Calculated properties

Within HSE06, a vacancy on the boron sublattice (V$_{B}$) in h-BN (at the measured lattice, charge 0, spin 1/2, about C2v symmetry, nucleus: B with 3 N at 1.40 to 1.45 Å, 1.4 Å from the atom with the most spin, mean of 2 alike) (remark: may be spin-contaminated; in a test radical the isotropic part was over 25% off the all-electron value) is found to have an isotropic hyperfine parameter a for ¹¹B of -9.59 MHz and an A$_{dip}$(¹¹B) (A∥ = A$_{iso}$ + 2A_dip) of 7.19 MHz.
Within HSE06, a boron–boron defect pair (B$_{Al}$–B$_{Al}$) in w-AlN (charge +1, spin 1/2, about C1 symmetry, nucleus: B with 3 N at 1.52 Å, part of the defect, 2.84 Å from the atom with the most spin) (remark: in a test radical the isotropic part was over 25% off the all-electron value) is found to have an isotropic hyperfine parameter a for ¹¹B of 0.14 MHz and an A$_{dip}$(¹¹B) (A∥ = A$_{iso}$ + 2A_dip) of 0.78 MHz.